compound; symmetry; method; plasma frequency [eV]; rms band velocity at the Fermi level [×10⁵ m/s]; resistivity–mean free path product (ρλ) [×10⁻¹⁶ Ω m²]; ω_p,min [eV]; maximum Drude plasma frequency [eV]; best-axis ρλ [×10⁻¹⁶ Ω m²]
BaFe2Si2; I4/mmm; r2SCAN meta-GGA; 1.52; 2.24; 50.2; 0.83; 1.76; 36.5